When the nickel rhodium boride NiRhB (Fdd2, #43) is calculated with r2SCAN meta-GGA, the electrons per atom (filled shells, Ni 3d) is 8.8, the band centre from the Fermi level (filled shells, Ni 3d) is -1.65 eV, the electrons per atom (filled shells, Rh 4d) is 8.2, the band centre from the Fermi level (filled shells, Rh 4d) is -3.51 eV, the electrons per atom (filled shells, B 2p) is 2.5 and the band centre from the Fermi level (filled shells, B 2p) is -4.55 eV.
When C12H16ClN (P21, #4) is calculated with r²SCAN+rVV10, the hole mass (at 2° from a) is 2.9 m_e and the hole mass (along b) is 4.1 m_e.
When intermetallic CoZn (P4/nmm, #129) is calculated with r2SCAN meta-GGA, the interband ε2 (3 eV) is 15 and the interband ε2 (5 eV) is 8.7.
When the 57Fe Mössbauer spectrum of Fe2Se3S (Pm) is calculated with r2SCAN meta-GGA, the mean isomer shift against α-iron is 0.35 mm/s.
When intermetallic RuRh2IrGa4 (R-3m, #166) is calculated with r2SCAN meta-GGA, the states at Fermi level with spin-orbit coupling is 0.18 per eV per atom.
When Gd2O2Se (P63/mmc, #194) is calculated with r2SCAN meta-GGA, the energy above hull is 5 meV/atom, the cohesive energy is 6.58 eV/atom and the density is 7.81 g/cm³.
We ran r2SCAN meta-GGA on the silver zinc fluoride Ag2ZnF4 (Pbam, #55) and found that its field gradient Vzz (Ag) is -5.74 ×10²¹ V/m², its field gradient's asymmetry (Ag) is 0.01, its field gradient Vzz (Zn) is -3.20 ×10²¹ V/m², its field gradient's asymmetry (Zn) is 0.96, its quadrupole coupling size (Zn) is 9.43 MHz and its highest NQR line (Zn) is 2.51 MHz.
We ran r2SCAN meta-GGA on the strontium magnesium silicide SrMg2Si2 (P21/m, #11) and found that its field gradient Vzz (Sr) is 3.26 ×10²¹ V/m², its field gradient's asymmetry (Sr) is 0.03, its quadrupole coupling size (Sr) is 24.1 MHz and its highest NQR line (Sr) is 4.01 MHz.
We ran r2SCAN meta-GGA on the magnesium rhodium palladium carbide MgRh2PdC (P4/mmm, #123) and found that its states at the Fermi level per eV per atom of its element (Rh 4d) is 0.19, its states at the Fermi level per eV per atom of its element (Pd 4d) is 0.17 and its states at the Fermi level per eV per atom of its element (C 2p) is 0.12.
We ran r2SCAN meta-GGA on the calcium zinc silicide Ca2ZnSi3 (Imm2, #44) and found that its mean interband ε2 from 800 to 2500 nm is 13.
We ran r2SCAN meta-GGA on Ra2LaPtO6 (Fm-3m) and found that its highest NQR line (O) is 1.73 MHz.
We ran r²SCAN+U on the potassium chromium oxide K2CrO3 (C2/c, #15) and found that its mean spins with what they induce (Cr) is 2 μB.